DFT results

[DFT-PBEsol] Mn2CoIn (F-43m, no. 216), -1.2% (001) biaxial strain (remark: doubtful): volume = 13.2 Å³/atom
[r²SCAN50] K2CdGe (Cmcm, no. 63), at 3 GPa: computed smallest direct gap = 2.440 eV
[DFT-PBEsol] MgMn2Pt9 (P4/mmm): density = 17.88 g/cm³, mean distance to the nearest neighbour = 2.727 Å, lattice constant a = 3.882 Å, lattice constant c = 11.65 Å, mean distance from the Mn site to its 12 nearest neighbours = 2.736 Å
[GLLB-SC] Mg4S2SeTe (P3m1), -1% biaxial strain in the (0001) plane: computed smallest direct gap = 3.085 eV
[r²SCAN-L] Sc4H11F (Cm, no. 8): density of states within about 0.4 eV of the Fermi level = 0.043 states/eV per atom
[DFT-PBEsol] AuPbSb (F-43m, no. 216), lattice parameters set to AuSnSb values: elastic constant C44 = 10.31 GPa, Poisson's ratio (Hill average) = 0.414, longitudinal speed of sound in a polycrystal = 3.169 km/s, transverse speed of sound in a polycrystal = 1.211 km/s, elastic Debye temperature = 139.2 K
[DFT (LDA)] BiSF (P4/nmm): shear modulus (Hill average) = 18.28 GPa, Young's modulus (Hill average) = 51.99 GPa, elastic constant C11 = 166.3 GPa, elastic constant C12 = 80.52 GPa, elastic constant C13 = 82.11 GPa
[r²SCAN+D3(BJ)] monoclinic benzene (C6H6), at 1 GPa: lowest optical phonon at the zone centre (negative if imaginary) = 49.63 cm⁻¹